First-principles data

4H-SiC (P63mc) with Tl on 2.78% of the C sites (1.3×10²¹ cm⁻³), periodic array of neutral dopants, site beside 4 Si (hexagonal), at the undoped r2SCAN lattice, site symmetry 3m, no spin-orbit coupling | DFT (r2SCAN) (remark: not checked against measurements; another form is close in energy, and other methods may prefer it) | calculated mean energy of the majority-spin Tl p level in the gap relative to the VBM: 1.50 eV | calculated majority-spin Tl p in-gap band minimum relative to the VBM: 1.00 eV | calculated top of the majority-spin Tl p level in the gap above the valence band edge: 2.18 eV | electron occupancy of the spin-up (majority) Tl p level in the gap: 93 % | fraction of the majority-spin Tl p in-gap state localized on Tl: 31 %